Simulation summary

With PBEsol on r2SCAN+rVV10 geometries, we obtain for the TiN/Al₀.₆₇Sc₀.₃₃N/TiN stack in short circuit ((0001)-oriented wurtzite film, Ti-terminated (111) electrodes) (8 cation planes thick, ordered alloy with zigzag chains of the rarer cation, rock-salt TiN strained to fit the film, abrupt single-domain model, polarized from bottom to top, with one N vacancy in the layer of cation plane 7 from the bottom, one per 55 Å², neutral cell) (remark: not checked against measurements; the electrode is strained by up to 5.6%) a vacancy formation energy (relative to N2 at 0 K, uncorrected) of 3.91 eV.
Calculations on a vacant O site near the boundary between HfO₂/SiO₂ and a Si₀.₅Ge₀.₅(001) layer constrained to the in-plane Si lattice constant (0.3 Å into the Si0.5Ge0.5 from interface 1, the upper (001) face of Si0.5Ge0.5 against SiO2, total charge 0, reaction: Si-Si + HF → Si-F + H-Si) with DFT-r2SCAN (remark: one path at one site in one model; an end point may not be fully relaxed; the path dips below its start; not checked against measurements) yield a reaction energy (final less initial state) of -0.81 eV.
Calculations on an isolated [110] wire in vacuum, 0.96 nm in diameter, of cubic ruthenium silicide (RuSi) (space group Pm3̄m, no. 221) (24 atoms per unit cell, composition Ru₁₂Si₁₂, T = 300 K, transport along the wire axis, projected onto atomic spheres) with DFT-r2SCAN yield a share of the ballistic conductance (on the undercoordinated atoms) of 89.0 %.
Calculations on the aqueous oxidation of Si(OH)₂F-CH₃ (low-k organosilicate cluster model) at its Si-C bond by HO₂⁻ (stepwise oxidation mechanism, 3 additional explicit waters, etchant concentration 1 mol/L) with ωB97M-V/C-PCM//B3LYP-D4 (remark: this method missed its lab check) yield a Gibbs energy of the reactant complex relative to the separated reactants (25 °C) of -23.7 kJ/mol, a Gibbs energy of the first transition state relative to the separated reactants (Si-O forms, 25 °C) of 10.2 kJ/mol, a Gibbs energy of the intermediate relative to the separated reactants (adduct, 25 °C) of -13.2 kJ/mol and a Gibbs energy of the product complex relative to the separated reactants (25 °C) of -347.5 kJ/mol.
Calculations on the aqueous conversion of [Sn(C6H4O7)(H2O)]²⁻ (distorted seesaw, singlet, ligand bound by 1 alcohol O and 2 carboxyl O) to [Sn(C6H4O7)]²⁻ (trigonal pyramidal, singlet, ligand bound by 1 alcohol O and 2 carboxyl O) (balanced by liquid water; ligand, in any protonation state: citrate) with r2SCAN-D4/SMD//B3LYP-D4 with no outer waters (remark: not checked against measurements) yield a standard Gibbs energy change at 25 °C of 16.4 kJ/mol.
Calculations on the aqueous cleavage of the Si-C bond of Si(OH)3-CH3 (a cluster model of a low-k organosilicate) by HF (1 further explicit water, etchant at 1 mol/L, associative path) with DLPNO-CCSD(T)/CBS//B3LYP-D4 plus ωB97M-V/SMD solvation (remark: this method missed its lab check) yield a Gibbs energy of the reactant complex relative to the separated reactants (25 °C) of 22.4 kJ/mol, a Gibbs energy of the first transition state relative to the separated reactants (Si-F forms, 25 °C) of 172.8 kJ/mol, a Gibbs energy of the intermediate relative to the separated reactants (adduct, 25 °C) of 147.0 kJ/mol, a Gibbs energy of the second transition state relative to the separated reactants (Si-C breaks and H transfer, 25 °C) of 175.4 kJ/mol and a Gibbs energy of the product complex relative to the separated reactants (25 °C) of -95.4 kJ/mol.
With r2SCAN ΔSCF on r2SCAN+rVV10 geometries, we obtain for an F atom (in a molecule with no bond to the surface; bonded to Cl; F-Cl 1.63 Å) of intact adsorbed ClF3 on fluorinated monoclinic HfO2(-111), with 18.3 F per nm² (coverage 0.76 per nm²) (remark: not checked against measurements; the surface is metastable, as it has a lower form; partly dissociated, with a bond stretched by over 18%; a bond of the surface opens) an initial-state part of the F 1s shift (relative to F bonded to Cl in gaseous ClF3, 1.71 Å from its heavy neighbour) of 3.12 eV.
Calculations on an ordered monolayer of the alcohol C12H26O (R-OH → RO* + H*, R = dodecyl, H* on a surface anion) on clean rutile TiO₂(110) (packing density 5.23 molecules/nm², 2 per supercell) with rev-vdW-DF2 (remark: this kind of calculation missed its lab check; sensitive to the slab's thickness; such tilts were far too large; not every molecule is bonded to the surface; protons moved, so the layer isn't quite the equation's product) yield a mean tilt of the tails from the surface normal of 26.5 degrees.